Computed values

HSE06 gives Sn2SSe3 [P3m1] a computed VBM–CBM gap of 1.18 eV.
PET-OMat-S (machine-learned potential) gives ordered Ta0.5Nb0.5C [P-6] a lowest q = 0 optical phonon frequency ν_opt (minus sign if imaginary) of 124.9 1/cm.
PBE+U predicts that Ba2F10FeHg2 [C2/m] has a lattice parameter a of 19.57 Å, a unit-cell parameter b of 6.946 Å, a c-axis lattice parameter of 7.470 Å and a conventional unit-cell parameter β of 108.0 deg.
BLYP predicts that a nanosheet of As2S2Se has a conduction band minimum below the vacuum level of 3.37 eV.
HSE06@PBE predicts that ZrSiO4 [P21/c] has a computed Eg^dir of 4.717 eV.
LDA gives Be2BiCl [P3m1] a N(E) within ~0.2 eV of EF of 0.129 states/eV per atom.
MACE-MPA-0 (machine-learned potential) gives Al2O6SrTi [Imm2] (-1% biaxial strain in the (010) plane) a strain-induced change in total energy of 2.101 meV atom⁻¹ and a mean in-plane stress σ∥ (positive = tensile) of -3.269 GPa.
LDA predicts that ordered In0.5Ga0.5As0.5Sb0.5 [R3m] has a N(E) within ~0.2 eV of EF of 0.109 states/eV per atom.